{"compound": "La2YScO6", "space_group": "P3m1", "method": "PBE", "ΔE_f [eV per atom]": -3.38}
{"compound": "TaSiC2", "space_group": "P6_3mc", "system": "uniaxial strain ε = +1.5% along [1-100]", "method": "PBE", "volume [Å3/atom]": 12.5}